1. W3Ta2, (001)-oriented film, approx. thickness: 8 Å, orientation: {100} (parent cubic basis), substitution: Nb for outermost W: r2SCAN calculated energy band gap 0.0 eV
2. wolframite-type ScNbO4 in P2/c, (010) surface, 5.7 Å film: r2SCAN E_vac − E_CBM 3.7 eV
3. Pd2SrSi2, (100)-oriented film, thickness ≈ 8 Å: vdW-DF-cx E_vac − EF 3.5 eV
4. Zn2SiO4 in I-42d, No. 122, substitutional Cd on the Si site, 1 of 4 replaced: PBEsol M_tot per cell 1.999 μB, maximum local spin moment 0.294 μB
5. Pt2Pd8Sn in P-1, neutral Pt vacancy, 33-atom cell: HSE06 near-Fermi-level density of states (DOS, window half-width ≈ 0.4 eV) 0.824 states/eV per atom
6. RbMnVCl6 in P312, (11-20) surface, 9.5 Å film: HSE06 magnetic moment 0.8 μ_B/atom
7. ordered CdSn0.5Ge0.5PAs in C2, No. 5: SCAN directional harmonic mean hole mass ⟨1/mh*⟩⁻¹ 0.080 m_e
8. ordered Mo0.5W0.5TlO4 in Immm, No. 71: rMS-RPBEl (remark: doubtful: it includes the strain energy of another functional's geometry) formation enthalpy -1.1 eV/atom